DFT (r2SCAN) gives full-Heusler SnTiNi₂ a cohesive energy of 4.71 eV per atom.
DFT (r2SCAN) gives B2 AgMg a cohesive energy of 2.50 eV per atom.